DFT results

[r2SCAN+D3(BJ)] monoclinic Ge2SiN4 in P21/m, (001)-plane biaxial strain: +0.75%: computed minimum direct energy gap = 3.386 eV
[DFT (PBEsol)] trigonal Mg2HgTe3 in P3m1: computed minimum direct energy gap = 0.537 eV
[HSE06@PBE] Sn2SSe in R-3m (remark: doubtful: the step to a band edge, which was taken from another method's bands, may not hold here): computed minimum direct energy gap = 0.312 eV
[HSE06 hybrid DFT] rhombohedral Al2BiScO6 in R3, using the ScBiFe2O6 cell parameters: computed minimum direct energy gap = 4.609 eV
[DFT-LDA] tetragonal Sc2LaS4I in P4/mmm, ε = -3% along [100], all other strain components zero: computed minimum direct energy gap = 0.371 eV
[HSEsol] ScTaO4 in P-1, +1.5% uniaxial strain along [100]: computed minimum direct energy gap = 4.985 eV
[DFT-LDA] monoclinic VTaO5 in P21/m, at p = 8 GPa: computed minimum direct energy gap = 1.761 eV
[HSEsol] orthorhombic BiAuF4 in Cmmm: computed minimum direct energy gap = 1.977 eV
[r2SCANh] rhombohedral NbCo3Li2O8 in R-3m: computed minimum direct energy gap = 2.870 eV
[DFT (PBE)] monoclinic Ti3ZrO8 in Cm, at p = 20 GPa: computed minimum direct energy gap = 2.480 eV
[vdW-DF-C09] orthorhombic AlBN2 in Pmm2, at p = 4.5 GPa: computed minimum direct energy gap = 2.962 eV
[HSE06@PBE] trigonal ZnCd3S4 in P3m1, ε_biax = +2.4% in the (0001) plane, all other strains zero: computed minimum direct energy gap = 2.285 eV
[HSE06 hybrid DFT] trigonal GaIn2ScN4 in P3m1, ε_biax = +2.4% in the (0001) plane, all other strains zero: computed minimum direct energy gap = 1.632 eV
[r2SCAN meta-GGA] cubic CdLiF3 in Pm-3m: computed minimum direct energy gap = 5.328 eV
[DFT (PBE)] orthorhombic ZrTiPb2O6 in Pmm2: computed minimum direct energy gap = 2.419 eV
[revTPSS] orthorhombic In2Cs2Br3Cl3 in Fmm2: computed minimum direct energy gap = 1.831 eV
[HSEsol] ZrHfSeS3O2, 2D slab, +2% equibiaxial in-plane strain: computed minimum direct energy gap = 2.564 eV
[HSE06@PBE] trigonal Al4InBN6 in P3m1: computed minimum direct energy gap = 2.620 eV
[HSE06@PBE] Ge3SiO8 in P2/m, +2.4% biaxial strain in the (010) plane, other dimensions held: computed minimum direct energy gap = 3.473 eV
[HSE06@PBE] orthorhombic SbTaCl8 in Cmmm, at p = 1.5 GPa: computed minimum direct energy gap = 2.135 eV
[WC] trigonal Mg3HgS2Se2 in P3m1: computed minimum direct energy gap = 1.053 eV
[HSE06 hybrid DFT] rhombohedral AlGaN2 in R-3m: computed minimum direct energy gap = 4.258 eV
[HSEsol] Sr3HfTi2O9 in P4/mmm, +6.75% shear strain between [100] and [001] (remark: doubtful: the cell may not be fully relaxed): computed minimum direct energy gap = 3.314 eV
[LDA (VWN)] TiSnS4 in P-3m1: computed minimum direct energy gap = 0.462 eV